First-principles data

crystal	case	theory	remark	transition level above valence band of monoclinic HfO2 (-1/-2) [eV]
Ti on Hf's site near the interface of monoclinic HfO2(001) on amorphous SiO2	0.8 Å into the monoclinic HfO2 from interface 2, at a site bonded to 7 O	TASK	one site in one model; one charge is only metastable; the same calculation in HSE06 missed its lab check	6.38